GGA-PBEsol run on CsK2CuSi4 (Ama2, orthorhombic) finished: density = 2.61 g/cm3